Compound  Symmetry  Case  Functional  Remark  Result
rhombohedral YInSe₃  R3c  -  DFT (r2SCAN)  doubtful: it includes the strain energy of another functional's geometry  ΔE_f -1.38 eV atom⁻¹
monoclinic Pb₂Sn₂HgS₅  Cm  -  DFT-LDA  doubtful: it includes the strain energy of another functional's geometry  ΔE_f -0.52 eV atom⁻¹
InPO4  I-4  (100) surface, 7.8 Å film  HSE12s  doubtful: it includes the strain energy of another functional's geometry  surface energy 0.44 J/m²
hexagonal Mn₅Ni  P-62m  Al_Ni, doped with 25% aluminum  DFT (PBEsol)  -  average DOS within approximately ±0.4 eV of the Fermi level 1.214 states/eV per atom
PbFAt  -  Sb_Pb in a sheet, 1 in every 8 substituted  DFT (r2SCAN)  doubtful  E_vac − E_CBM 4.22 eV
triclinic HgSnS  P-1  neutral V_S, pure-element reservoirs, 36-atom supercell  PET-OMAD-S (machine-learned potential)  -  ΔE_f 1.62 eV
AlB5N6  C2  (100) surface, 11.9 Å film  DFT (PBEsol)  doubtful: the cell isn't fully relaxed  calculated bandgap energy 2.02 eV
VWGe4  P4/mmm  -  DFT (r2SCAN)  -  calculated bandgap energy 0.00 eV
tetragonal Zr₂PtGa₂  P4/mbm  Nb_Zr, 1 in every 12 substituted  DFT (r2SCAN)  doubtful: it includes the strain energy of another functional's geometry  substitution energy E_sub 1.07 eV
trigonal Rh₂Pd₇  P-31m  (10-10) surface, 16.3 Å slab  PET-MAD-S 1.6 (machine-learned potential)  -  surface energy 2.06 J/m²
triclinic Ga₇N₂P₂As₃  P1  O_N (site 2 of 2), 1 in every 4 substituted  DFT-LDA  -  calculated widest DOS gap near the Fermi level E_F 0.357 eV; calculated HOMO-LUMO energy gap ΔE_HL 0.000 eV
La3Ga2Ge4  -  (001) film, about 8 Å thick (on the ordered crystal's own axes), with In for the outermost Ga  DFT (PBEsol)  -  mean nearest-neighbour (NN) spacing 2.727 Å; z_max − z_min of the atomic positions 6.543 Å; distance from a substituted site to the nearest host atom in the film 2.584 Å
monoclinic Ga₄B₂N₄AsP  Cm  -  DSH  -  calculated bandgap energy 1.97 eV
orthorhombic Mo₃Ag  Cmmm  neutral V_Ag, calculated in a cell of 36 atoms  DFT (r2SCAN)  -  maximum host-atom displacement Δr_max 0.149 Å
tetragonal PdNiSn₄  P4/mmm  -  MACE-MPA-0 (machine-learned potential)  -  G_VRH 21.45 GPa; polycrystalline Young's modulus (Hill) 58.82 GPa; C11 102.7 GPa; C12 74.84 GPa; C13 51.04 GPa; C33 126.7 GPa
R-Nb2O5  C2/m  (010) surface, 5.7 Å film  hybrid DFT (HSE06)  -  mean nearest-neighbour (NN) spacing 1.825 Å; film thickness (nucleus to nucleus) 5.114 Å; shortest interatomic distance 1.763 Å
monoclinic NbW₂Mo₈  C2/m  neutral V_W, calculated in a cell of 33 atoms  hybrid DFT (HSE06)  -  average DOS within approximately ±0.4 eV of the Fermi level 0.469 states/eV per atom
CoTeI  Pmmn  sheet, 3 layers  DFT-LDA  -  cleaving energy 0.22 J/m²
tetragonal MgRuAs  P4/nmm  neutral V_Mg, calculated in a cell of 24 atoms  DFT (r2SCAN)  -  average DOS within approximately ±0.4 eV of the Fermi level 0.389 states/eV per atom
orthorhombic ZrIrGe  Pnma  -  rev-vdW-DF2  -  ΔE_f -0.90 eV atom⁻¹
tetragonal MnFeHfSi₂  I-4m2  -  DFT (PBEsol)  -  lattice constant a 3.695 Å; c 9.935 Å; volumetric mass density 8.460 g/cc; mean nearest-neighbour (NN) spacing 2.391 Å; shortest interatomic distance 2.275 Å
tetragonal Sc₄ZrPd₅  P4/mmm  Mg_Sc (site 2 of 2), doped with 25% magnesium  DFT (r2SCAN)  -  average DOS within approximately ±0.4 eV of the Fermi level 0.656 states/eV per atom
tetragonal Co₃Pt₅  P4/mmm  (110) surface, 3.8 Å slab  BEEF-vdW  -  net spin moment 1.06 μ_B/atom
In2Al2As2PSb  Cm  -  hybrid DFT (HSE06)  -  lattice constant a 13.88 Å; lattice parameter b 4.200 Å; c 7.314 Å; volumetric mass density 4.638 g/cc; mean nearest-neighbour (NN) spacing 2.499 Å; mean interatomic distance between phosphorus and its 4 nearest neighbouring atoms 2.497 Å